- Te2SeO7 (100) surface in Pmn21, no. 31, terminated by O (out of TeO), with Te (out of TeO), O, SeO3, O, TeO, TeO and O beneath, from the bulk band edges: r²SCAN+rVV10 IP 7.07 eV
- Nb2IrS6 in C2/m: r²SCAN+rVV10 calculated E_gap 0.00 eV